{"compound": "gas-phase reaction SiH3N(C(CH3)(NCH(CH3)2))(CH(CH3)2) → HiPr-amd + SiH2", "system": "HiPr-amd: N,N'-diisopropylacetamidine", "method": "RPBE//PBE0-D3(BJ)", "remark": "not checked against measurements", "heat of reaction, ΔH, at 298 K [kJ/mol]": 228.2}
{"compound": "gas-phase reaction CuCl + CH3 → Cu + CH3Cl", "method": "CCSD(T)//ωB97X-D3(BJ)", "remark": "the same calculation in ωB97M-V missed its lab check on transition metals' reaction enthalpies", "reaction enthalpy ΔHr (298 K) [kJ/mol]": 22.1}